Simulation summary

r2SCAN meta-GGA run on non-crystalline In–Ga–Zn oxide with [In]:[Ga]:[Zn] = 1:4:1, Ga atom (bonded to 4 O; 3.94 Å from the defect) at interstitial H (charge +1; as a hydroxyl; nearest metals Ga at 2.4 Å, In at 2.7 Å, Ga at 3.0 Å, Zn at 3.1 Å and Ga at 3.4 Å) (remark: such values missed their lab check; a learned potential made the glass) finished: ⁷¹Ga quadrupole coupling constant (C_Q) = 17.1 MHz, electric-field-gradient (EFG) asymmetry η = 0.79
LAK on r2SCAN geometries run on a-GaZnO (Ga:Zn = 5:1), Ga atom (bonded to 5 O at 1.86 to 2.06 Å), pristine structure from quench run 7 (remark: such values missed their lab check; a learned potential made the glass) finished: ⁷¹Ga quadrupole coupling constant (C_Q) = -10.1 MHz
LAK on r2SCAN geometries run on a-InGaO (In:Ga = 1:1), Ga atom (bonded to 4 O; to 5 O without the defect; 2.86 Å from the defect) at an O vacancy holding two H (charge +2; as one H on metal and a hydroxyl; the missing O was bonded to 3 Ga; nearest metals Ga at 1.9 Å, Ga at 2.0 Å, Ga at 2.4 Å, In at 3.3 Å and Ga at 3.3 Å) (remark: such values missed their lab check; a learned potential made the glass) finished: ⁷¹Ga quadrupole coupling constant (C_Q) = -24.0 MHz
LAK on r2SCAN geometries run on non-crystalline In–Ga–Zn oxide with [In]:[Ga]:[Zn] = 10:1:1, Ga atom (bonded to 4 O at 1.83 to 1.87 Å), pristine structure from quench run 7 (remark: such values missed their lab check; a learned potential made the glass) finished: ⁷¹Ga quadrupole coupling constant (C_Q) = -10.6 MHz
r2SCAN meta-GGA run on non-crystalline In–Ga–Zn oxide with [In]:[Ga]:[Zn] = 1:2:1, Ga atom (bonded to 4 O; 2.84 Å from the defect) at interstitial H (charge -1; as H on metal; nearest metals Ga at 1.6 Å, Ga at 1.8 Å, Ga at 2.8 Å, In at 3.0 Å and Ga at 3.2 Å) (remark: such values missed their lab check; a learned potential made the glass; usually not the lowest form at this charge) finished: ⁷¹Ga quadrupole coupling constant (C_Q) = -17.8 MHz, electric-field-gradient (EFG) asymmetry η = 0.69
r2SCAN with semicore states run on non-crystalline In–Ga–Zn oxide with [In]:[Ga]:[Zn] = 2:3:1, Ga atom (bonded to 5 O at 1.86 to 2.07 Å), pristine structure from quench run 6 (remark: such values missed their lab check; a learned potential made the glass) finished: ⁷¹Ga quadrupole coupling constant (C_Q) = 13.3 MHz
r2SCAN meta-GGA run on amorphous In-Ga oxide (In:Ga = 3:1), Ga atom (bonded to 4 O; 3.56 Å from the defect) at an O vacancy holding two H (charge 0; as two H on metals; the missing O was bonded to 2 In and 2 Ga; nearest metals Ga at 1.8 Å, In at 2.3 Å, Ga at 2.5 Å, In at 2.6 Å and Ga at 3.5 Å) (remark: such values missed their lab check; a learned potential made the glass) finished: ⁷¹Ga quadrupole coupling constant (C_Q) = 22.9 MHz, electric-field-gradient (EFG) asymmetry η = 0.37
LAK on r2SCAN geometries run on non-crystalline In–Ga–Zn oxide with [In]:[Ga]:[Zn] = 1:1:2, Ga atom (bonded to 4 O; 2.43 Å from the defect) at an O vacancy (charge +2; the missing O was bonded to 1 Ga and 3 Zn; nearest metals Zn at 1.7 Å, Zn at 2.4 Å, Ga at 2.4 Å, Zn at 3.0 Å and Ga at 3.3 Å) (remark: such values missed their lab check; a learned potential made the glass; includes a lasting rearrangement of the glass) finished: ⁷¹Ga quadrupole coupling constant (C_Q) = 36.2 MHz
r2SCAN meta-GGA run on InGaZnO4 with an amorphous structure, Ga atom (bonded to 4 O; 3.10 Å from the defect) at an O vacancy holding one H (charge -1; as H on metal; the missing O was bonded to 1 In, 1 Ga and 1 Zn; nearest metals Zn at 1.7 Å, In at 1.9 Å, Ga at 2.3 Å, Ga at 2.6 Å and Ga at 3.1 Å) (remark: such values missed their lab check; a learned potential made the glass; it may ionize in a larger cell; metals trap two of the electrons, and in HSE06 such forms are almost never as stable as charge +1) finished: ⁷¹Ga quadrupole coupling constant (C_Q) = -13.2 MHz, electric-field-gradient (EFG) asymmetry η = 0.40
r2SCAN meta-GGA run on amorphous In-Ga oxide (In:Ga = 2:1), Ga atom (bonded to 4 O; 3.91 Å from the defect) at interstitial H (charge -1; as H on metal; nearest metals In at 1.8 Å, In at 2.0 Å, In at 2.1 Å, Ga at 3.2 Å and In at 3.5 Å) (remark: such values missed their lab check; a learned potential made the glass; usually not the lowest form at this charge) finished: ⁷¹Ga quadrupole coupling constant (C_Q) = 24.2 MHz, electric-field-gradient (EFG) asymmetry η = 0.40
r2SCAN meta-GGA run on non-crystalline In–Ga–Zn oxide with [In]:[Ga]:[Zn] = 1:3:6, Ga atom (bonded to 4 O; 2.39 Å from the defect) at interstitial H (charge -1; as a hydroxyl; nearest metals Zn at 2.2 Å, Zn at 2.4 Å, Ga at 2.4 Å, Zn at 2.7 Å and Zn at 2.8 Å) (remark: such values missed their lab check; a learned potential made the glass; metals trap two of the electrons, and in HSE06 such forms are almost never as stable as charge +1; includes a lasting rearrangement of the glass) finished: ⁷¹Ga quadrupole coupling constant (C_Q) = 18.2 MHz, electric-field-gradient (EFG) asymmetry η = 0.62
r2SCAN with semicore states run on a-GaZnO (Ga:Zn = 1:1), Ga atom (bonded to 4 O at 1.80 to 1.86 Å), pristine structure from quench run 6 (remark: such values missed their lab check; a learned potential made the glass) finished: ⁷¹Ga quadrupole coupling constant (C_Q) = -11.2 MHz
LAK on r2SCAN geometries run on non-crystalline In–Ga–Zn oxide with [In]:[Ga]:[Zn] = 1:3:2, Ga atom (bonded to 4 O at 1.83 to 1.86 Å), pristine structure from quench run 8 (remark: such values missed their lab check; a learned potential made the glass) finished: ⁷¹Ga quadrupole coupling constant (C_Q) = 10.6 MHz
LAK on r2SCAN geometries run on amorphous Ga-Zn oxide (Ga:Zn = 1:5), Ga atom (bonded to 4 O; 3.90 Å from the defect) at interstitial H (charge -1; as a hydroxyl; nearest metals Zn at 2.4 Å, Zn at 2.6 Å, Zn at 2.7 Å, Zn at 2.7 Å and Zn at 2.7 Å) (remark: such values missed their lab check; a learned potential made the glass; metals trap two of the electrons, and in HSE06 such forms are almost never as stable as charge +1; includes a lasting rearrangement of the glass) finished: ⁷¹Ga quadrupole coupling constant (C_Q) = -11.3 MHz
HSE06 on r2SCAN geometries run on amorphous Ga2O3, Ga atom (bonded to 4 O; 3.17 Å from the defect) at interstitial H (charge -1; as H on metal; nearest metals Ga at 1.7 Å, Ga at 1.9 Å, Ga at 2.8 Å, Ga at 3.2 Å and Ga at 3.3 Å) (remark: such values missed their lab check; a learned potential made the glass; usually not the lowest form at this charge) finished: ⁷¹Ga quadrupole coupling constant (C_Q) = 20.6 MHz
r2SCAN meta-GGA run on a-InGaO (In:Ga = 1:2), Ga atom (bonded to 5 O; 3.65 Å from the defect) at interstitial H (charge +1; as a hydroxyl; nearest metals Ga at 2.4 Å, In at 2.8 Å, Ga at 2.8 Å, In at 3.0 Å and Ga at 3.1 Å) (remark: such values missed their lab check; a learned potential made the glass) finished: ⁷¹Ga quadrupole coupling constant (C_Q) = 18.3 MHz, electric-field-gradient (EFG) asymmetry η = 0.43
r2SCAN meta-GGA run on amorphous In-Ga oxide (In:Ga = 1:5), Ga atom (bonded to 5 O; 3.10 Å from the defect) at interstitial H (charge -1; as H on metal; nearest metals Ga at 1.5 Å, Ga at 2.7 Å, Ga at 2.8 Å, Ga at 2.9 Å and Ga at 3.1 Å) (remark: such values missed their lab check; a learned potential made the glass; usually not the lowest form at this charge; the sign means little, as η is near 1) finished: ⁷¹Ga quadrupole coupling constant (C_Q) = 18.2 MHz, electric-field-gradient (EFG) asymmetry η = 0.91
HSE06 on r2SCAN geometries run on a-GaZnO (Ga:Zn = 2:1), Ga atom (bonded to 4 O; 3.33 Å from the defect) at interstitial H (charge +1; as a hydroxyl; nearest metals Ga at 2.3 Å, Ga at 2.4 Å, Ga at 2.6 Å, Ga at 3.3 Å and Ga at 3.3 Å) (remark: such values missed their lab check; a learned potential made the glass) finished: ⁷¹Ga quadrupole coupling constant (C_Q) = -7.0 MHz
LAK on r2SCAN geometries run on non-crystalline In–Ga–Zn oxide with [In]:[Ga]:[Zn] = 3:2:1, Ga atom (bonded to 4 O; 2.37 Å from the defect) at interstitial H (charge -1; as H on metal; nearest metals In at 1.8 Å, Ga at 2.4 Å, Ga at 2.9 Å, In at 2.9 Å and Zn at 3.0 Å) (remark: such values missed their lab check; a learned potential made the glass; usually not the lowest form at this charge) finished: ⁷¹Ga quadrupole coupling constant (C_Q) = -29.5 MHz
LAK on r2SCAN geometries run on a-GaZnO (Ga:Zn = 1:2), Ga atom (bonded to 4 O at 1.83 to 1.92 Å), pristine structure from quench run 3 (remark: such values missed their lab check; a learned potential made the glass) finished: ⁷¹Ga quadrupole coupling constant (C_Q) = 11.4 MHz